| Crystal | Space group | System | Method | Remark | Highest optical phonon frequency at Γ [cm^-1] |
|---|---|---|---|---|---|
| Al3 Ga3 In1 P4 Sb3 | Cm | +1.5% biaxial strain parallel to (001) | HSE06 | without LO-TO splitting | 415 |
| SrRuHgH6 | R3m | - | r2SCAN | without LO-TO splitting | 1878 |
| V2 W1 | P-3m1 | - | PBEsol | without LO-TO splitting | 254 |
| ordered MgS0.8Te0.2 | I-4m2 | +2% (001) biaxial strain, out-of-plane dimension fixed | PBEsol | without LO-TO splitting | 360 |